When Cl6PuTh [R-3] is calculated with r2SCAN+rVV10 shifted to the HSE06 gap, the calculated blueshift of the absorption onset from the bandgap is 0.04 eV, the threshold energy for direct absorption of 10 per micrometer is 1.46 eV, the optical absorption coefficient for vertical transitions at a wavelength of 589 nm is 13 per μm and the ideal PCE at 0.5 μm absorber thickness (direct transitions only) is 32.4 %.
We ran r2SCAN on Nb4CoNi [I422] and found that its 400–700 nm absorption cross section per volume of a sphere in water in the small-particle limit is 11 μm²/μm³ and its 700–1350 nm absorption cross section per volume of a sphere in water in the small-particle limit is 3.2 μm²/μm³.